Q: What does rev-vdW-DF2 give for SiH2Br2 adsorbed on the W (110) facet (remark: some starts fell apart, so it may be short-lived)?
A: The zero-point energy change on adsorption (ΔZPE) is -0.04 eV, the Bader net charge Q_ads is -0.77 e, the adsorbate-induced work function change, one adsorbate per 1.14 nm² is -0.12 eV and the highest harmonic vibrational frequency of the adsorbate is 1547 cm^-1.

Task: estimate the r2SCAN result for a Ge dangling bond with three Ge back-bonds in the near-interface region of Ge(001) covered by Al2O3 (0.7 Å into the Ge from interface 1, the upper (001) face of Ge against Al2O3, total charge 0, reaction: Ge• + H2 → Ge-H + H) (remark: one path at one site in one model; the released atom ends up bonded, not free; only H's modes are counted; not checked against measurements).
Answer: ZPE correction to the forward barrier (H) -0.015 eV, forward-barrier shift from zero-point motion with deuterium -0.011 eV, ΔZPE‡_rev (H) -0.151 eV, zero-point vibrational energy correction to the reverse activation barrier, deuterium isotope -0.107 eV, ΔZPE of reaction for H 0.135 eV and reaction ZPE change, products minus reactants, with D 0.096 eV

Task: estimate the r²SCAN+rVV10 result for EtSH adsorbed on a free sheet of graphene (coverage 0.77 per nm², intact).
Answer: shortest nonbonded H···C distance between adsorbate H and surface C 2.82 Å

Task: estimate the r²SCAN+rVV10 result for a full inhibitor layer of iodoethane (bound by EtI + H* → C2H5* + HI) on amorphous Si3N4 with 4.3 NH2 and 4.3 NH per nm² (1.16 nm² cell, 5.2 molecules per nm²) (remark: one patch of a glass that a learned potential made; the full layer is unfavourable at 200 °C and 100 Pa; the slab has a lower form; this layer may not form).
Answer: mean carbon-nitrogen bond length to the surface 1.46 Å, mean Bader charge summed over the atoms of a molecule's largest adsorbed fragment 0.38 e and change in the cell's dipole moment from the uninhibited surface (positive if its positive end points outward) -0.06 e Å

Q: What does RPBE-D3//r²SCAN+rVV10 give for atomic H adsorbed on Si(111), with one CH3 on each top Si atom (coverage 0.87 per nm², reacted: CH4 (with CH3 from the surface, unbound)) (remark: not checked against measurements; other products may be lower)?
A: The reaction energy for chemisorption from the gas, with reaction at the surface (negative = exothermic) is -1.71 eV.

Q: What does PBE0-D3(BJ) give for the gas-phase reaction TiCp2Me2 + SiH4 → TiCp2HMe + SiH3Me (remark: not checked against measurements)?
A: The enthalpy of reaction at 298 K is -32.7 kJ/mol and the ΔS_rxn at 298 K and 1 bar is 29 J/(mol K).

Q: What does ωB97M(2)//PBE0-D3(BJ) give for the gas-phase reaction AlH2(NH2) → AlH2 + NH2 (remark: not checked against measurements)?
A: The bond dissociation enthalpy at 298 K is 463.4 kJ/mol.

Task: estimate the r²SCAN+rVV10 result for single Ti atom on freestanding 1H-MoSe2 monolayer with one Se vacancy in the top Se layer (adsorbed from above) (remark: this method missed its lab check).
Answer: out-of-plane position relative to the sheet centre plane 1.83 Å

Task: estimate the HSE06 on r²SCAN geometries result for an O atom (bonded to 1 In, 1 Ga and 1 Zn; 2.51 Å from the defect) at an O vacancy (charge +2; the missing O was bonded to 2 In, 1 Ga and 1 Zn; nearest metals Zn at 1.8 Å, Ga at 2.5 Å, In at 2.6 Å, In at 2.7 Å and Zn at 3.5 Å) in a-In–Ga–Zn–O with cation ratio In:Ga:Zn = 4:2:3 (remark: such values missed their lab check; a learned potential made the glass; the structure isn't a minimum in HSE06).
Answer: ¹⁷O quadrupolar coupling constant C_Q 4.50 MHz

Task: estimate the r²SCAN+rVV10 result for the reaction O-H* + HBpin → O-B(pin)* + H2 (HBpin = pinacolborane) on a-SiO2 (4.1 OH/nm²) (simulation cell cross-section 1.45 nm²) (remark: one patch of a glass that a learned potential made; the slab has a lower form).
Answer: H-H separation at the saddle point (bond formed in the reaction) 1.06 Å, d_TS(B–O) of the bond formed in the reaction 1.48 Å, d_TS(O–H) of the bond cleaved in the reaction 1.15 Å, d_TS(B–H) of the bond cleaved in the reaction 1.35 Å, lower bound for the imaginary normal-mode frequency of the first-order saddle point 745 cm^-1 and ΔZPE‡ relative to the separated reactants -0.08 eV

Q: What does rev-vdW-DF2 give for the bond scission of adsorbed CH3CHOH that gives CH2CHOH* and H* on copper (111) (remark: not checked against measurements)?
A: The ΔE_rxn (species adsorbed separately) is -0.03 eV.

Task: estimate the HSE06 on r²SCAN+rVV10 geometries result for the 180° polarization domain wall on (11-20) in wurtzite-structure Al0.417Ga0.583N (armchair inversion domain wall, one random 240-site supercell) (remark: not checked against measurements).
Answer: domain wall formation energy per unit area 342 mJ/m² and average domain wall migration barrier per unit area for a one-step advance of a flat wall 333 mJ/m²

Task: estimate the LDA result for wurtzite AlN with Sc on 33.3% of the cation sites ((0001) film at 0% biaxial strain, one quasi-random Al32Sc16N48 cell) (remark: the same calculation in r2SCAN+rVV10 missed its lab check).
Answer: ordinary component of the high-frequency dielectric tensor, E ⊥ c 5.35 and electronic contribution-only relative permittivity ε_∞,33, 3 ∥ c 5.66

Q: What does r2SCAN give for an In atom (bonded to 6 O; 2.52 Å from the defect) at interstitial H (charge -1; as a hydroxyl; nearest metals In at 2.5 Å, In at 2.6 Å, In at 2.6 Å, In at 2.7 Å and Zn at 3.4 Å) in a-In–Ga–Zn–O with cation ratio In:Ga:Zn = 5:1:3 (remark: not checked against measurements; a learned potential made the glass; it may ionize in a larger cell; metals trap two of the electrons, and in HSE06 such forms are almost never as stable as charge +1; includes a lasting rearrangement of the glass; without the cell's charged background, about 0.2 eV higher per unit of positive charge; with the core hole its sign may differ)?
A: The initial-state In 1s core-level binding energy shift relative to the In average in the defect-free film is -0.02 eV and the defect-induced initial-state shift in the In 1s binding energy of the same atom is 0.17 eV.

Q: What does harmonic transition-state theory on RPBE//rev-vdW-DF2 give for the reaction cyclo[C(CCH)CCHCHCH]* → cyclo[C(C)CCHCHCH]* + CH* on Ni/Si-terminated NiSi(111) (remark: a much lower path may exist)?
A: The 200 °C forward rate constant, log10(k/s⁻¹) is -9.8, the 300 °C forward rate constant, log10(k/s⁻¹) is -5.8 and the 400 °C forward rate constant, log10(k/s⁻¹) is -3.0.

Task: estimate the r2SCAN result for an O atom (neighbours Ga at 1.90 Å (which has 4 O), Zn at 2.11 Å (4 O), In at 2.25 Å (5 O), In at 2.26 Å (6 O); 2.52 Å from the defect) at an O vacancy holding one H (charge -1; as H on metal; the missing O was bonded to 2 In, 1 Ga and 1 Zn; nearest metals Zn at 1.9 Å, Ga at 2.0 Å, In at 2.1 Å, In at 2.4 Å and Ga at 3.4 Å) in a-In–Ga–Zn–O with cation ratio In:Ga:Zn = 3:1:2 (remark: not checked against measurements; a learned potential made the glass; it may ionize in a larger cell; metals trap two of the electrons, and in HSE06 such forms are almost never as stable as charge +1; without the cell's charged background, about 0.2 eV higher per unit of positive charge; with the core hole its sign may differ).
Answer: initial-state O 1s core-level binding energy shift relative to the O average in the defect-free film 0.83 eV and defect-induced initial-state shift in the O 1s binding energy of the same atom 0.51 eV